Computed values

We ran HSE06 on C7H4O2ClF [P-1, no. 2] and found that its calculated smallest valence-to-conduction band separation at the same k-point is 4.47 eV and its calculated energy gap including spin-orbit interaction is 4.30 eV.
When LaMnF7 [P2_1/c, no. 14] is calculated with r²SCAN+U, the largest on-site spin moment (sphere-integrated) is 2.49 Bohr magnetons and the stabilization energy of the best altermagnetic state over the best competing magnetic state is -0.4 meV per magnetic atom.
When BaCuScTe2S [Cmcm, no. 63] is calculated with r²SCAN+rVV10, the dE_g/dP is -47.1 meV/GPa, the calculated dE_g/d ln V is 2.52 eV and the incompressibility K is 53.5 GPa.
When Y4AuGe8 [Pmm2] is calculated with r2SCAN, the mean Bader atomic volume of yttrium is 15.8 Å3, the mean Bader atomic volume of gold is 24.0 Å3 and the mean Bader atomic volume of germanium is 23.4 Å3.
When MnScInTe3 [Cmcm, no. 63] is calculated with r²SCAN+rVV10, the Pugh's ductility index (B/G) is 2.11, the longitudinal speed of sound is 2.88 km s⁻¹, the transverse sound velocity is 1.55 km s⁻¹, the average acoustic velocity is 1.74 km s⁻¹, the Debye characteristic temperature is 168 K and the minimum lattice contribution to the thermal conductivity is 0.35 W/m·K.
When ZrCu4Si2 [P42/mnm] is calculated with r2SCAN, the average Bader charge of Zr is 1.60 e, the average Bader charge of Cu is -0.19 e and the average Bader charge of Si is -0.42 e.
We ran r2SCAN on HfTi3As2 [I4mm] and found that its bulk modulus B0 is 148 GPa.
We ran r2SCAN on Ba3IrN3 [P6_3/m, no. 176] and found that its average volume per atom is 22.8 Å³ per atom.
When Ba2MgAu [P4/mmm, no. 123] is calculated with r2SCAN, the ε2 at 0.5 eV excluding the intraband (Drude) term is 28, the ε2 at 0.75 eV excluding the intraband (Drude) term is 22, the ε2 at 1 eV excluding the intraband (Drude) term is 18, the ε2 at 1.25 eV excluding the intraband (Drude) term is 11, the ε2 at 1.5 eV excluding the intraband (Drude) term is 7.9 and the ε2 at 2 eV excluding the intraband (Drude) term is 10.
We ran r2SCAN on Zr2InGa2 [P4/mbm, no. 127] and found that its reflectance at 450 nm is 52 %, its reflectance at 550 nm is 49 %, its reflectance at 633 nm is 50 % and its reflectance at 650 nm is 51 %.
When LiTlPb2I6 [R3, no. 146] is calculated with r²SCAN+rVV10, the mean Bader atomic volume of lithium is 4.3 Å3, the mean Bader atomic volume of thallium is 32.6 Å3, the mean Bader atomic volume of lead is 27.1 Å3 and the mean Bader atomic volume of iodine is 51.6 Å3.
When GaAl14Si [Amm2, no. 38] is calculated with r2SCAN, the formation energy is 0.07 eV/atom.
We ran r²SCAN+rVV10 on LiPdCl4 [P-1, no. 2] and found that its average volume per atom is 20.9 Å³ per atom.
We ran r²SCAN+rVV10 on K4La3YTe8 [R-3m, no. 166] and found that its energy above hull (E_hull) is 5 meV per atom, its energy of cohesion is 4.27 eV/atom, its crystal density is 4.65 g cm⁻³ and its formation enthalpy with spin-orbit coupling is -1.714 eV/atom.
When Ag2Au2Al [Cmc2_1, no. 36] is calculated with r2SCAN, the reflectance at 450 nm is 66 %, the reflectance at 550 nm is 70 %, the reflectance at 633 nm is 74 % and the reflectance at 650 nm is 75 %.
When TaRhTe4 [Pmn2_1, no. 31] is calculated with r²SCAN+rVV10, the resistivity–mean free path product along the worst axis is 294 ×10⁻¹⁶ Ω m².
We ran r2SCAN on LaPd7Bi2 [I4/mmm] and found that its real part of the relative permittivity at 633 nm is 2.6 and its ε2 at 633 nm is 23.
When Sr4Ca8Mg [C2/m, no. 12] is calculated with r2SCAN, the strontium 4d density of states at the Fermi energy per eV per strontium atom is 1.11 and the calcium 3d density of states at the Fermi energy per eV per calcium atom is 0.75.
When RbIn4I5 [I4/m] is calculated with r²SCAN+rVV10, the CBM effective mass is 0.40 m_e.
When Co4Ni4Pt [I4/mmm, no. 139] is calculated with r2SCAN, the formation energy is -0.04 eV/atom.
When Ge2O3F2 [P-1, no. 2] is calculated with r2SCAN, the 2p-projected electron count per F site in the occupied bands is 5.6 and the DOS-weighted average of E − E_VBM over occupied F 2p states is -4.59 eV.
When ordered Rb0.5Na0.5Hg2 [P6/mmm, no. 191] is calculated with r2SCAN, the g(EF) is 0.40 per eV per atom.
We ran HSE06 on La2ScTiO6 [P2_1/c, no. 14] and found that its calculated smallest valence-to-conduction band separation at the same k-point is 2.26 eV.
We ran r2SCAN on TiAgSn [P6_3/mmc, no. 194] and found that its ωp is 2.00 eV, its root-mean-square Fermi velocity is 2.57 ×10⁵ m/s, its ρ0 × λ is 36.9 ×10⁻¹⁶ Ω m², its minimum plasma frequency is 1.30 eV, its maximum plasma frequency is 2.93 eV and its ρλ along the most favorable axis is 21.2 ×10⁻¹⁶ Ω m².